Computed values

When monoclinic ordered SnSe0.5S0.5 (space group Pm, #6) (superlattice with 1/1 periodicity) is calculated with rev-vdW-DF2, the average volume per atom is 25.7 A^3/atom.
When a 2D sheet of Mn2SSe2 (bilayer, 0° twist, Se atop Se) is calculated with HSE12s, the computed energy gap is 0.00 eV.
We ran MS-PBEl on hexagonal TiNbIr2SiGe (space group P-6m2, #187) (superlattice with 2/2 periodicity) (remark: doubtful: the cell's symmetry or starting geometry may have kept it from a lower structure) and found that its heat of formation is -0.75 eV per atom.
When orthorhombic Sn2Ge2SPoTe2 (space group Fmm2, #42) (superlattice with 1/1 periodicity) is calculated with PBEsol, the heat of formation is -0.16 eV per atom.
When tetragonal TaMnNi2 (space group I4/mmm, #139) is calculated with RPA@PBEsol (remark: doubtful: it includes the strain energy of another functional's geometry), the heat of formation is -0.19 eV per atom.
When orthorhombic ordered In2Te0.5S0.5 (space group Amm2, #38) is calculated with r2SCAN, the density ρ is 6.081 g/cm³, the avg. NN distance r_NN is 2.934 Å, the lattice constant a is 6.150 Å, the unit-cell edge length b is 4.204 Å, the lattice parameter c is 13.07 Å and the mean interatomic distance between tellurium and its 6 nearest neighbouring atoms is 3.045 Å.
We ran r2SCAN on MoCoRhAl3 (space group Pmma) (2 + 2 superlattice) and found that its heat of formation is -0.58 eV per atom.
We ran HSE06+BSE on Li3AgH4S4 (space group P2) and found that its n(589 nm) with excitonic effects is 2.106.
We ran PBEsol on cubic VRu2Zn (space group Fm-3m, #225) and found that its heat of formation is -0.19 eV per atom.
We ran PBEsol on orthorhombic NbCrB3 (space group Amm2, #38) (superlattice with 1/1 periodicity) and found that its DOS within ~0.4 eV of E_F is 0.488 states/eV per atom, its spin polarization around the Fermi energy is 9.80 % and its maximum spin magnetic moment on a single atom is 1.124 μB.
We ran PET-OMat-S (machine-learned potential) on monoclinic Nb2SnSiAs2 (space group P2_1/m, #11) (superlattice with 2/2 periodicity) and found that its polycrystalline shear modulus in the Voigt-Reuss-Hill approximation is 73.32 GPa, its VRH Young's modulus is 184.4 GPa, its Poisson's ratio ν_H in the Hill approximation is 0.258, its isotropic aggregate V_P is 5.539 km/s, its transverse sound velocity v_t of the polycrystalline aggregate is 3.165 km/s and its Debye temperature derived from elastic moduli is 397.8 K.
We ran PET-OMat-S (machine-learned potential) on monoclinic Ca6SeTeS4 (space group C2, #5) and found that its average volume per atom is 25.4 A^3/atom.
As measured, MnSe (Fm-3m) has a band gap of 2.5 eV (NaCl type). We ran HSE06 on alpha-MnSe (remark: not the ground state) and found that its computed energy gap is 1.04 eV.
When trigonal Ce2Au2SiGe (space group P3m1, #156) (superlattice with 1/1 periodicity) is calculated with r2SCAN+SOC, the magnetic moment is 0.34 μB per atom.
When 211 MAX phase V2AlC is calculated with MS2, the DOS within ~0.4 eV of E_F is 0.543 states/eV per atom.
We ran WC on tetragonal Fe2Pd4CuAg (space group P4/mmm, #123) (superlattice with 1/1 periodicity) (remark: doubtful: it includes the strain energy of another functional's geometry) and found that its heat of formation is -0.07 eV per atom.
We ran PBEsol+DMFT on hexagonal Y2Co3Ru3Ni4 (space group P6/mmm, #191) (superlattice with 1/1 periodicity) and found that its largest long-lived d-shell local moment in the paramagnetic state is 0.824 μB, its instantaneous d-shell moment (maximum over sites) is 1.622 μB and its quasiparticle mass renormalization is 1.968.
When BaSrSn2N4 (space group I-4) (1 + 1 superlattice) is calculated with HSE06, the density ρ is 6.063 g/cm³, the avg. NN distance r_NN is 2.216 Å, the lattice constant a is 5.983 Å, the lattice parameter c is 7.933 Å, the mean interatomic distance between barium and its 4 nearest neighbouring atoms is 2.706 Å and the mean interatomic distance between strontium and its 4 nearest neighbouring atoms is 2.610 Å.
We ran HSE06 on monoclinic ordered Si0.5Ge0.5 (space group P2_1, #4) (superlattice with 4/4 periodicity) and found that its strong optical absorption onset E_onset at 10 μm⁻¹ is 1.848 eV, its spectral reflectance at 589 nm is 50.16 %, its real part of the complex refractive index at 589 nm is 5.712, its Im(ñ) at 589 nm is 0.892, its real part of the complex refractive index at 193 nm is 1.056 and its Im(ñ) at 193 nm is 2.881.
We ran PET-OMat-S (machine-learned potential) on RbGaS2 (space group Ama2) and found that its frequency of the highest optical mode at Γ in the computed cell is 379.8 cm^-1.
We ran LDA on tetragonal MgCdCo2Ni2In2 (space group P-4m2, #115) (superlattice with 1/1 periodicity) (remark: doubtful) and found that its average volume per atom is 13.7 A^3/atom.
We ran SOGGA on trigonal Sr3Ca3Sn2O (space group P3m1, #156) (superlattice with 1/1 periodicity) and found that its average volume per atom is 28.3 A^3/atom.
We ran PET-OMat-S (machine-learned potential) on orthorhombic Zr3SiC (space group Cmcm, #63) and found that its polycrystalline shear modulus in the Voigt-Reuss-Hill approximation is 85.71 GPa, its VRH Young's modulus is 215.6 GPa, its Poisson's ratio ν_H in the Hill approximation is 0.258, its isotropic aggregate V_P is 6.583 km/s, its transverse sound velocity v_t of the polycrystalline aggregate is 3.761 km/s and its Debye temperature derived from elastic moduli is 482.0 K.
We ran HSE06 on trigonal MgZnPd6Cu4 (space group P-3m1, #164) (superlattice with 1/1 periodicity) (remark: doubtful: it includes the strain energy of another functional's geometry) and found that its heat of formation is -0.48 eV per atom.